Simulation summary

LiAu5 (Cmmm)
functional: r2SCAN
net spin moment: 0.0 μB per atom

CoNbTe2 (Cmce)
functional: PBE
density ρ: 7.03 g/cm3
energy above the convex hull of competing phases: -30 meV atom⁻¹
cohesion energy: 4.59 eV atom⁻¹
density of states at the Fermi level: 0.75 per eV per atom